Calculated properties

When Br2ClHRb4 (P2/m) is calculated with r2SCAN+rVV10, the Cl quadrupolar coupling magnitude is 1.21 MHz and the maximum chlorine nuclear quadrupole resonance (NQR) frequency is 0.628 MHz.